Computed values

HSE06 with r2SCAN's spin-orbit shift gives W0.25Mo0.75S2/WSe2 bilayer a theoretical E_g(WSe2) of 1.72 eV and a theoretical E_g(W0.25Mo0.75S2) of 2.06 eV.